the gas-phase ion-pair formation e⁻ + OsOF2 → OsOF⁺ + F⁻ + e⁻ by r2SCAN-D4//ωB97X-D3(BJ) (remark: not checked against measurements; a ground state's spin is unsure) -> thermochemical threshold Eth(0 K) 11.19 eV
dissociative electron attachment to gas-phase IF₄ yielding IF₃⁻ + F by CCSD(T)//ωB97X-D3(BJ) (remark: not checked against measurements) -> thermochemical threshold Eth(0 K) -0.65 eV
gas-phase ion-pair process e⁻ + La(SiH₃)Cl₂ → LaCl₂⁺ + SiH₃⁻ + e⁻ by ωB97M-V//ωB97X-D3(BJ) (remark: not checked against measurements) -> thermochemical threshold Eth(0 K) 6.86 eV
the gas-phase dissociative ionization e⁻ + SiF2(NEt2) → SiF(NEt2) + F⁺ + 2 e⁻ by ωB97M-V//ωB97X-D3(BJ) (remark: not checked against measurements) -> thermochemical threshold Eth(0 K) 21.76 eV
dissociative electron attachment to gas-phase SnHBr₂ yielding SnHBr⁻ + Br by CCSD(T)//ωB97X-D3(BJ) (remark: not checked against measurements) -> thermochemical threshold Eth(0 K) 0.37 eV
gas-phase dissociative electron attachment e⁻ + Mo(NtBu)Me → Mo(NtBu) + CH3⁻ by ωB97M-V//ωB97X-D3(BJ) (remark: not checked against measurements; a ground state's spin is unsure) -> thermochemical threshold Eth(0 K) 2.80 eV
gas-phase ion-pair formation e⁻ + CoCp(OH2) → CoCp⁻ + H2O⁺ + e⁻ by ωB97M-V//ωB97X-D3(BJ) (remark: not checked against measurements; a structure keeps a stray imaginary mode) -> thermochemical threshold Eth(0 K) 12.63 eV
the gas-phase dissociative ionization e⁻ + Zn(NiPr2) → Zn⁺ + NiPr2 + 2 e⁻ by B2GP-PLYP-D3(BJ)//ωB97X-D3(BJ) (remark: not checked against measurements) -> thermochemical threshold Eth(0 K) 9.84 eV
gas-phase DEA reaction NbFCl + e⁻ → NbCl + F⁻ by B2GP-PLYP-D3(BJ)//ωB97X-D3(BJ) (remark: not checked against measurements) -> thermochemical threshold Eth(0 K) 3.17 eV
dissociative electron ionisation of an isolated Ni(CO)₂(PH₃) molecule into Ni(CO)₂⁺, neutral PH₃ and 2 outgoing electrons by PBE0-D3(BJ)//ωB97X-D3(BJ) (remark: not checked against measurements; the double hybrid and the other functionals disagree) -> thermochemical threshold Eth(0 K) 8.69 eV
reaction Si₂H₆(g) + e⁻ → Si₂H₅⁺(g) + H(g) + 2e⁻ by ωB97M-V//ωB97X-D3(BJ) (remark: not checked against measurements) -> thermochemical threshold Eth(0 K) 11.30 eV
gas-phase dissociative electron attachment e⁻ + WCp(CO)2(NO) → WCp(CO)2 + NO⁻ by r2SCAN-D4//ωB97X-D3(BJ) (remark: not checked against measurements; a ground state's spin is unsure) -> thermochemical threshold Eth(0 K) 4.21 eV